Computed values

Q: What does hybrid DFT (HSE06) give for the (11-20) face of ordered Hg0.75Zn0.25Te (space group R3m) (11.3 Å thick film)?
A: The VBM depth below vacuum is 5.38 eV.

Q: What does MS1 give for the (11-20) face of KAuCl2 (space group P6_3/mmc) (7.4 Å thick film)?
A: The VBM depth below vacuum is 5.88 eV.

Task: estimate the r2SCAN+D3(BJ)-ATM result for an atomically thin sheet of HfPt2S6 (space group R-3) (2-layer).
Answer: VBM depth below vacuum 6.39 eV

Q: What does WC give for the (100) face of BaCaGe (space group Pnma) (17.0 Å thick film)?
A: The VBM depth below vacuum is 3.00 eV.

Q: What does HSE12 give for an atomically thin sheet of Mg2SeI2 (space group R-3m) (2-layer)?
A: The VBM depth below vacuum is 6.95 eV.

Task: estimate the HISS result for the (100) surface of In4GaAs2Sb3 (space group Imm2) (8.9 Å film).
Answer: VBM depth below vacuum 5.18 eV

Q: What does hybrid DFT (HSE06) give for the (010) surface of LaCuO3 (space group Pbcm) (19.0 Å film)?
A: The VBM depth below vacuum is 5.64 eV.

Q: What does DFT (r2SCAN) give for the (10-10) surface of IrAlF6 (space group R-3) (7.1 Å film)?
A: The VBM depth below vacuum is 7.22 eV.